## C15 yttrium dialuminide, Ga dopant on an Al site, 1 out of 16
PBE results
remark: doubtful
DOS near EF (about ±0.4 eV): 0.501 states/eV per atom

## Fe4Co (I4/m, No. 87), neutral interstitial O, 25-atom supercell
revPBE results
DOS near EF (about ±0.4 eV): 0.662 states/eV per atom
near-EF spin polarization: -19.02 %
cell spin magnetic moment: 59.95 Bohr magnetons
largest atomic spin magnetic moment: 2.651 Bohr magnetons

## HfTa2C3 (I4/mmm, No. 139), Zr dopant on a Hf site, 1 out of 5
WC results
DOS near EF (about ±0.4 eV): 0.294 states/eV per atom

## Re2MoO9 (Cmmm, No. 65)
PBE results
DOS near EF (about ±0.4 eV): 0.300 states/eV per atom

## SrAg4AsSb (R3m), neutral Ag-on-As antisite, 28-atom cell
PBEsol results
DOS near EF (about ±0.4 eV): 0.251 states/eV per atom

## HfMoSe3Te (P3m1, No. 156), vanadium dopant on a Mo site, 1 out of 4
vdW-DF results
DOS near EF (about ±0.4 eV): 0.536 states/eV per atom

## WMoPt2 (Pmm2, No. 25)
r2SCAN+rVV10 results
DOS near EF (about ±0.4 eV): 0.590 states/eV per atom

## Ni6GeSi (P4/mmm), neutral Ge-on-Ni antisite (next to 8 Ni and 4 Si), 32-atom cell
PBE results
DOS near EF (about ±0.4 eV): 0.565 states/eV per atom

## PtPdSi2 (Pmc2_1, No. 26)
r2SCAN results
DOS near EF (about ±0.4 eV): 0.238 states/eV per atom

## W3MoSi8 (Pmmm, No. 47), neutral W monovacancy (site 1 of 2), 24-atom supercell
PBE results
remark: doubtful: the average over energy may be far from the value at the Fermi level itself, and can even change the other way
DOS near EF (about ±0.4 eV): 0.160 states/eV per atom

## CaCoAuAl9 (P-6m2, No. 187), neutral Co self-interstitial, 24-atom supercell
PBE results
DOS near EF (about ±0.4 eV): 0.326 states/eV per atom

## molybdenum monoboride (I4_1/amd, No. 141), (110) surface, film thickness 4.4 Å
r2SCAN results
DOS near EF (about ±0.4 eV): 0.458 states/eV per atom

## HfNbSnS6 (P3m1, No. 156), Zr dopant on a Hf site, 1 out of 4
PBE+D3(BJ) results
DOS near EF (about ±0.4 eV): 0.249 states/eV per atom

## TaNbN (P31m, No. 157)
PBEsol results
DOS near EF (about ±0.4 eV): 0.386 states/eV per atom

## PtNiGe2 (Pmn2_1, No. 31), (100) surface, film thickness 3.6 Å
rev-vdW-DF2 results
DOS near EF (about ±0.4 eV): 0.513 states/eV per atom

## Ga4S3Te3 (Cm, No. 8)
LDA results
DOS near EF (about ±0.4 eV): 0.274 states/eV per atom